Simulation summary

MgHgZn2S4 (P3m1) was studied in MACE-MPA-0+D3(BJ) (machine-learned potential) (remark: without LO-TO splitting), where its maximum zone-center phonon frequency (no LO-TO splitting) equals 357 cm-1.